Task: estimate the DFT-PBE result for SrYZnTaO$_6$ [F-43m] (constrained to the SrLaZnTaO$_6$ lattice) (remark: doubtful).
Answer: hole mass (harmonic mean over directions) 0.722 m_e